HISS gives AgAu (No. 51) a density of states within about 0.2 eV of the Fermi level of 0.228 states/eV per atom and a mean Fermi velocity of 14.31 10⁵ m/s.
GGA-PBEsol predicts that Pb₂Cr₃As₂O₂ (No. 119) (-3% biaxial strain in the (001) plane, other dimensions held) has a calculated band gap of 0.0 eV.
SG4 gives Mo₂P (No. 140) a lowest optical phonon at the zone centre (negative if imaginary) of 147.6 cm⁻¹.
DFT-LDA predicts that RbLiCoSe₂ (No. 119) (remark: not the ground state; doubtful: it includes the strain energy of another functional's geometry) has an energy of formation of -0.7 eV per atom.